First-principles data

| crystal | symmetry | system | functional | remark | result |
|---|---|---|---|---|---|
| Ge1 Hf1 Pt1(001) | #62 | 19.1 Å thick film | DFT-PBEsol | - | γ_surf 2.3 J/m2 |
| Al5 Ga1 In1 P7 | #160 | neutral V_P (site 4 of 7), 42-atom supercell, referenced to the pure elements | r²SCAN+D3(BJ)-ATM | doubtful: it includes the strain energy of another functional's geometry | E_f 4.9 eV |
| Al1 Co3 Pt2 | - | thin film exposing the (110) face, approximately 8 Å in thickness, {110}-oriented in the parent tetragonal frame, manganese in place of the outermost aluminum | DFT-HSE06 | doubtful | average DOS within approximately ±0.2 eV of the Fermi level 0.336 states/eV per atom |
| Fe3PtN | Pm-3m | - | PBEsol+SOC | - | average DOS within approximately ±0.4 eV of the Fermi level 0.917 states/eV per atom; largest single-site spin moment (m_max) 2.522 μB; max. abs. orbital moment on a single atom 0.133 μB |
| As2 Cu2 Y1 | #164 | - | DFT-PBEsol | - | volume 18 Å³ per atom |
| Ag1 Ga1 P2 S6 | #5 | freestanding sheet, 2-layer-thick film | r²SCAN+D3(BJ) | doubtful | hole conductivity effective mass (directional harmonic mean) 0.812 mₑ |
| Ag1 Cd1 Cu1 Ge1 S1 Te3 | #1 | - | DFT-HSE06 | - | ρ_calc 5.711 g/cc; mean distance to the closest neighbouring atom 2.480 Å; mean nearest-neighbour (NN) distance of copper for a coordination number of 4 2.532 Å; mean nearest-neighbour (NN) distance of silver for a coordination number of 4 2.722 Å |
| Rb2KAt3 | P-3m1 | neutral At vacancy (next to 3 K and 3 Rb), 24-atom cell | DFT-r2SCAN | - | mean outward NN displacement Δr around the defect -0.018 Å; max. displacement of host atoms 0.036 Å |
| Ge1 Pd5 Pt1 Si2(010) | #38 | 5.6 Å thick film | DFT-PBEsol | - | γ_surf 1.8 J/m2 |
| Cd1 Mg1 Te6 Zn4 | #1 | neutral V_Zn (site 4 of 4), 36-atom supercell, referenced to the pure elements | SevenNet-l3i5+D3(BJ) (machine-learned potential) | - | E_f 1.4 eV |
| ZrAg2 | I4/mmm | (100) surface, 8.8 Å film | r²SCAN+SOC | - | γ_surf 1.7 J/m2 |
| In1 O4 Ru1(001) | #13 | 5.2 Å thick film | DFT-PBEsol | not the ground state | calculated E_gap 0.0 eV |
| Hf5 S7 Se3 | - | Br_S (site 6 of 7) in a sheet, 1 out of 14 | DFT-r2SCAN | doubtful | net spin magnetization integrated over the cell 0.333 μB; largest single-site spin moment (m_max) 0.043 μB |
| Al4 As3 In1 Sb2 | #8 | neutral V_Sb (site 2 of 2), 30-atom supercell, referenced to the pure elements | DFT-r2SCAN | doubtful | E_f 3.3 eV |
| Cr1 Hf2 In1(110) | #123 | 9.2 Å thick film | DFT-HSE06 | doubtful: it includes the strain energy of another functional's geometry | γ_surf 2.1 J/m2 |
| Ge5 Pb1 S1 Se5 | #6 | - | SCAN+rVV10 | - | volume 23 Å³ per atom |